Simulation summary

r²SCAN predicts that NbI2Br2 (No. 12) has a formation energy of -0.79 eV per atom. r2SCAN+rVV10 gives Li2CoS2 (P42/nmc) a formation energy of -0.99 eV per atom.